DFT results

| Compound | Space group | Case | Theory | Result | observed |
|---|---|---|---|---|---|
| FeTaNb2Se10 | Pm, #6 | - | r²SCAN+rVV10 | crystallographic density Dx 6.51 g/cm^3; formation energy ΔEcp relative to the most competing phases 15 meV per atom; energy of cohesion 4.57 eV atom⁻¹; DOS(EF) 0.29 per eV per atom | - |
| Ag16BeAl8B7S31F | P1, #1 | spin-restricted | B3LYP | crystallographic density Dx 4.02 g/cm^3 | - |
| Sc3PtZn2 | P-3m1, #164 | - | DFT-r2SCAN | crystallographic density Dx 7.06 g/cm^3; formation energy ΔEcp relative to the most competing phases -4 meV per atom; energy of cohesion 4.19 eV atom⁻¹; DOS(EF) 0.64 per eV per atom | - |
| epsilon-MoO3 | - | - | r²SCAN+rVV10 | crystallographic density Dx 4.84 g/cm^3; formation energy ΔEcp relative to the most competing phases 24 meV per atom; energy of cohesion 5.71 eV atom⁻¹ | MoO3 (orthorhombic, Pnma): density 4.69 g/cm³; MoO3 (rhombic, Pnma): cohesive energy 5.5367 eV per atom (0 K) |